Simulation summary

crystal & symmetry & system & functional & remark & result \\
\hline
In2Ga2As3N & Pm, monoclinic & - & r2SCAN & doubtful: it includes the strain energy of another functional's geometry & energy of mixing from InGaN2 and InGaAs2 in the Pmc21 structure 122.7 meV/atom \\
LiMg2 & P63/mmc, hexagonal & (0001) face, 15.1 Å film & r2SCAN+D3(BJ) & - & work function 3.9 eV \\
AuCd & P-6m2, hexagonal & (11-20) face, 10.6 Å film & PBE+D3 & - & work function 4.3 eV \\
2H-silicon carbide & - & (10-10) face, 13.3 Å film, hydrogen-capped & PBEsol & - & distance between the film's outermost nuclei other than H 11.53 Å; shortest distance between two atoms other than H 1.876 Å \\